Calculated properties

amorphous indium gallium zinc oxide with an atomic ratio of In:Ga:Zn = 1:4:1, Ga atom (bonded to 4 O; 3.24 Å from the defect) at interstitial H (charge -1; as a hydroxyl; nearest metals Ga at 2.5 Å, In at 2.7 Å, In at 2.8 Å, In at 3.2 Å and Ga at 3.2 Å) by DFT-r2SCAN (remark: not checked against measurements; a learned potential made the glass; metals trap two of the electrons, and in HSE06 such forms are almost never as stable as charge +1; without the cell's charged background, about 0.2 eV higher per unit of positive charge; with the core hole its sign may differ) => Ga 1s binding energy shift in the initial-state approximation, relative to the Ga mean in the pristine film -0.14 eV, Ga 1s BE shift (initial state only, same atom, defective minus pristine) -0.02 eV
amorphous In-Ga oxide (In:Ga = 2:1), Ga atom (bonded to 4 O; to 5 O without the defect; 2.22 Å from the defect) at an O vacancy (charge 0; the missing O was bonded to 2 In and 2 Ga; nearest metals Ga at 1.6 Å, In at 2.1 Å, Ga at 2.2 Å, In at 2.4 Å and Ga at 3.4 Å) by DFT-r2SCAN (remark: not checked against measurements; a learned potential made the glass; the structure isn't a minimum in HSE06; with the core hole its sign may differ) => Ga 1s binding energy shift in the initial-state approximation, relative to the Ga mean in the pristine film 0.34 eV, Ga 1s BE shift (initial state only, same atom, defective minus pristine) 0.42 eV
amorphous Ga-Zn oxide (Ga:Zn = 2:1), Ga atom (bonded to 5 O; 3.35 Å from the defect) at interstitial H (charge -1; as a hydroxyl; nearest metals Ga at 2.4 Å, Zn at 2.4 Å, Zn at 2.5 Å, Ga at 3.0 Å and Ga at 3.4 Å) by DFT-r2SCAN (remark: not checked against measurements; a learned potential made the glass; metals trap two of the electrons; includes a lasting rearrangement of the glass; without the cell's charged background, about 0.2 eV higher per unit of positive charge; with the core hole its sign may differ) => Ga 1s binding energy shift in the initial-state approximation, relative to the Ga mean in the pristine film -0.03 eV, Ga 1s BE shift (initial state only, same atom, defective minus pristine) 0.22 eV
amorphous GaZnO_x (Ga/Zn = 5/1), Ga atom (bonded to 5 O; 2.74 Å from the defect) at an O vacancy holding one H (charge +1; as H on metal; the missing O was bonded to 3 Ga; nearest metals Ga at 1.7 Å, Ga at 2.7 Å, Ga at 2.8 Å, Ga at 3.1 Å and Ga at 3.4 Å) by DFT-r2SCAN (remark: not checked against measurements; a learned potential made the glass; without the cell's charged background, about 0.2 eV higher per unit of positive charge; with the core hole its sign may differ) => Ga 1s binding energy shift in the initial-state approximation, relative to the Ga mean in the pristine film 0.42 eV, Ga 1s BE shift (initial state only, same atom, defective minus pristine) 0.10 eV
amorphous InGaO_x (In/Ga = 1/1), Ga atom (bonded to 4 O; 3.66 Å from the defect) at interstitial H (charge +1; as a hydroxyl; nearest metals Ga at 2.3 Å, Ga at 2.4 Å, Ga at 2.7 Å, Ga at 2.8 Å and In at 2.9 Å) by DFT-r2SCAN (remark: not checked against measurements; a learned potential made the glass; without the cell's charged background, about 0.2 eV higher per unit of positive charge; with the core hole its sign may differ) => Ga 1s binding energy shift in the initial-state approximation, relative to the Ga mean in the pristine film 0.12 eV, Ga 1s BE shift (initial state only, same atom, defective minus pristine) 0.03 eV
non-crystalline InGaZnO4, Ga atom (bonded to 4 O; 3.64 Å from the defect) at interstitial H (charge -1; as a hydroxyl; nearest metals Ga at 2.6 Å, Ga at 2.7 Å, In at 2.9 Å, Ga at 3.0 Å and Ga at 3.4 Å) by DFT-r2SCAN (remark: not checked against measurements; a learned potential made the glass; metals trap two of the electrons, and in HSE06 such forms are almost never as stable as charge +1; includes a lasting rearrangement of the glass; without the cell's charged background, about 0.2 eV higher per unit of positive charge; with the core hole its sign may differ) => Ga 1s binding energy shift in the initial-state approximation, relative to the Ga mean in the pristine film -0.16 eV, Ga 1s BE shift (initial state only, same atom, defective minus pristine) 0.02 eV
amorphous indium gallium zinc oxide with an atomic ratio of In:Ga:Zn = 1:2:1, Ga atom (bonded to 4 O; 3.50 Å from the defect) at interstitial H (charge -1; as H on metal; nearest metals Ga at 1.6 Å, Ga at 2.7 Å, Ga at 2.9 Å, Zn at 3.2 Å and Zn at 3.4 Å) by DFT-r2SCAN (remark: not checked against measurements; a learned potential made the glass; usually not the lowest form at this charge; without the cell's charged background, about 0.2 eV higher per unit of positive charge; with the core hole its sign may differ) => Ga 1s binding energy shift in the initial-state approximation, relative to the Ga mean in the pristine film -0.01 eV, Ga 1s BE shift (initial state only, same atom, defective minus pristine) -0.11 eV
amorphous In-Ga oxide (In:Ga = 1:5), Ga atom (with a share of the trapped electrons; neighbours O at 1.89, 1.89 and 1.94 Å; nearest metal Ga at 2.49 Å; 4.55 Å from the defect) at an O vacancy holding one H (charge -1; as H on metal; the missing O was bonded to 3 Ga; nearest metals Ga at 1.6 Å, Ga at 1.8 Å, Ga at 2.5 Å, Ga at 3.4 Å and Ga at 3.6 Å) by DFT-r2SCAN (remark: not checked against measurements; a learned potential made the glass; metals trap two of the electrons, and in HSE06 such forms are almost never as stable as charge +1; without the cell's charged background, about 0.2 eV higher per unit of positive charge; with the core hole its sign may differ) => Ga 1s binding energy shift in the initial-state approximation, relative to the Ga mean in the pristine film -0.08 eV, Ga 1s BE shift (initial state only, same atom, defective minus pristine) -0.23 eV
amorphous indium gallium zinc oxide with an atomic ratio of In:Ga:Zn = 1:3:6, Ga atom (bonded to 4 O; 3.74 Å from the defect) at interstitial H (charge +1; as a hydroxyl; nearest metals Zn at 2.4 Å, Zn at 2.4 Å, Zn at 2.6 Å, Ga at 2.8 Å and Zn at 2.8 Å) by DFT-r2SCAN (remark: not checked against measurements; a learned potential made the glass; includes a lasting rearrangement of the glass; without the cell's charged background, about 0.2 eV higher per unit of positive charge; with the core hole its sign may differ) => Ga 1s binding energy shift in the initial-state approximation, relative to the Ga mean in the pristine film -0.24 eV, Ga 1s BE shift (initial state only, same atom, defective minus pristine) -0.32 eV
amorphous indium gallium zinc oxide with an atomic ratio of In:Ga:Zn = 2:1:3, Ga atom (bonded to 4 O; 2.68 Å from the defect) at an O vacancy holding two H (charge +2; as one H on metal and a hydroxyl; the missing O was bonded to 1 Ga and 3 Zn; nearest metals Zn at 1.9 Å, Zn at 2.0 Å, Zn at 2.3 Å, Ga at 3.1 Å and Zn at 3.4 Å) by DFT-r2SCAN (remark: not checked against measurements; a learned potential made the glass; without the cell's charged background, about 0.2 eV higher per unit of positive charge; with the core hole its sign may differ) => Ga 1s binding energy shift in the initial-state approximation, relative to the Ga mean in the pristine film -0.21 eV, Ga 1s BE shift (initial state only, same atom, defective minus pristine) -0.01 eV
amorphous In-Ga oxide (In:Ga = 1:2), Ga atom (bonded to 4 O; 2.96 Å from the defect) at interstitial H (charge -1; as a hydroxyl; nearest metals Ga at 2.3 Å, Ga at 2.4 Å, Ga at 2.6 Å, Ga at 3.0 Å and In at 3.3 Å) by DFT-r2SCAN (remark: not checked against measurements; a learned potential made the glass; metals trap two of the electrons, and in HSE06 such forms are almost never as stable as charge +1; without the cell's charged background, about 0.2 eV higher per unit of positive charge; with the core hole its sign may differ) => Ga 1s binding energy shift in the initial-state approximation, relative to the Ga mean in the pristine film 0.21 eV, Ga 1s BE shift (initial state only, same atom, defective minus pristine) -0.17 eV
amorphous indium gallium zinc oxide with an atomic ratio of In:Ga:Zn = 2:3:1, Ga atom (bonded to 4 O; 3.95 Å from the defect) at interstitial H (charge -1; as H on metal; nearest metals Zn at 1.6 Å, Ga at 1.7 Å, Ga at 3.2 Å, Ga at 3.5 Å and Zn at 3.6 Å) by DFT-r2SCAN (remark: not checked against measurements; a learned potential made the glass; usually not the lowest form at this charge; without the cell's charged background, about 0.2 eV higher per unit of positive charge; with the core hole its sign may differ) => Ga 1s binding energy shift in the initial-state approximation, relative to the Ga mean in the pristine film -0.59 eV, Ga 1s BE shift (initial state only, same atom, defective minus pristine) 0.08 eV